Computed values

| compound | method | remark | computed Tauc gap [eV] | refractive index at 633 nm |
|---|---|---|---|---|
| amorphous 43.5Ta2O5–30.4La2O3–26.1HfO2 (mol%) | r2SCAN with HSE06's shift | a learned potential made the glass | 4.975 | 2.074 |